Calculated properties

HSE06 run on CsK2ScP2O8 (space group P-3m1), neutral missing K atom (v_K), 28-atom simulation cell finished: calculated width of the largest electronic gap close to E_F = 5.607 eV, calculated occupied-unoccupied gap = 0.053 eV, total spin magnetic moment of the cell = 1 Bohr magnetons, maximum local spin moment = 0.267 Bohr magnetons
evGW0@r²SCAN run on 6H-perovskite Ba3CaRu2O9 (remark: not the ground state; doubtful: a missing or small moment may come from starting with too little spin, or none) finished: calculated width of the largest electronic gap close to E_F = 1.941 eV, calculated occupied-unoccupied gap = 1.941 eV
HSE06 run on Hg2Zn2OF6 (space group Fd-3m), neutral O vacancy, 44-atom cell finished: calculated width of the largest electronic gap close to E_F = 2.658 eV, calculated occupied-unoccupied gap = 2.658 eV
PBEsol0 run on wurtz-stannite Cu2CdSiS4 finished: calculated width of the largest electronic gap close to E_F = 2.946 eV, calculated occupied-unoccupied gap = 2.946 eV [experiment: band gap = 2.45 eV (orthorhombic)]